1. cubic yttrium(III) oxide [Ia-3], Si_Y-Si_Y, charge +1, spin 1/2, on the Y site with 6 O at a mean 2.28 Å and the Y site with 6 O at a mean 2.28 Å, about C1 symmetry, nucleus: Y with 6 O at 2.17 to 2.56 Å, with the most spin: HSE06 (remark: hardly checked against measurements for such a metal; this charge is never the stable one; the orbital term is left out, and may be large; the isotropic part lacks core polarization) isotropic ⁸⁹Y hyperfine coupling a -106 MHz, axial ⁸⁹Y hyperfine coupling b (A∥ = a + 2b) -3.13 MHz